First-principles data

formula  space group  system  theory  remark  E$_{surf}$ [J/m^2]
BiS$_3$Sc(0001) surface  R3c, #161  -  r²SCAN  -  0.55
K2NiF4-type Ba$_2$O$_4$Pb(100) surface  -  -  r2SCAN+rVV10  -  0.95
monoclinic Cu$_6$Sn$_5$(110) surface  -  -  r²SCAN  -  0.82
Fe5Co3  Im-3m  (100) surface  r²SCAN  -  2.92
BeCd$_3$Se$_4$(103) surface  I$\bar{4}$2m, #121  -  r2SCAN+rVV10  -  0.67
C$_6$F$_6$N$_4$O$_2$(010) surface  P2$_1$/c, #14  -  r2SCAN+rVV10  -  0.14
Zr6Nb2O17  C2  (100) surface  r²SCAN  -  2.52
F$_6$NaNiTl(10$\bar{1}$2) surface  P$\bar{3}$1c, #163  -  r²SCAN  -  0.47
CTh$_2$(10$\bar{1}$4) surface  R$\bar{3}$m, #166  -  r²SCAN  -  1.01
Ba$_3$La$_4$O$_9$(10$\bar{1}$7) surface  R3, #146  -  r²SCAN  -  0.75
Al$_6$Lu$_{17}$O$_{36}$V(1$\bar{1}$0) surface  P1, #1  -  r²SCAN  may be polar  1.64
As$_4$Ba$_3$Bi(011) surface  Immm, #71  -  r2SCAN+rVV10  -  0.54
Gd$_3$OTl(221) surface  Pm$\bar{3}$m, #221  -  r2SCAN+rVV10  -  1.33
AcHf4N6  Cmcm  (130) surface  r²SCAN  -  1.31
CsGaS$_3$(110) surface  P2$_1$/c, #14  -  r²SCAN  -  0.11
HfO$_8$Ti$_3$(11$\bar{2}$) surface  P$\bar{1}$, #2  -  r²SCAN  perhaps lowered by a distortion  0.98
GaIn$_{15}$O$_{40}$Pb$_8$(100) surface  Cm, #8  -  r²SCAN  -  0.95
LaO$_9$Sb$_3$(010) surface  Cmcm, #63  -  r²SCAN  -  1.28
MgS$_4$Zn$_3$(210) surface  P$\bar{4}$3m, #215  -  r2SCAN+rVV10  -  0.89
Bi$_3$InZr$_5$(11$\bar{2}$2) surface  P6$_3$/mcm, #193  -  r²SCAN  -  1.09
NaSn$_3$Te$_4$(221) surface  Cmmm, #65  -  r2SCAN+rVV10  -  0.38
CuTiZr(103) surface  I4mm, #107  -  r²SCAN  -  1.90
Ag$_8$In$_3$(105) surface  P2$_1$/m, #11  -  r²SCAN  -  0.74
NiCuAl  Cmcm  (001) surface, no spin  RPBE  -  1.63
Ti3MoIr2  Cmmm  (151) surface  r²SCAN  -  2.68
cubic perovskite BaMoO3  Pm-3m  (221) surface  PBEsol  -  1.62
N$_4$SiSnZn$_2$(230) surface  Pc, #7  -  r²SCAN  may be polar  1.89
Sc16InGe7Se32  P-43m  (100) surface  r²SCAN  -  0.37
Be$_2$P$_2$Sr(105) surface  I4/mmm, #139  -  r²SCAN  -  0.69
AgGa$_{15}$Ge$_4$Sb$_8$Te$_4$(010) surface  Cm, #8  -  r2SCAN+rVV10  -  0.67
AsMgPSi(102) surface  I2$_1$2$_1$2$_1$, #24  -  r²SCAN  -  0.82
CaSc2Se4  P2/m  (111) surface  r²SCAN  -  0.41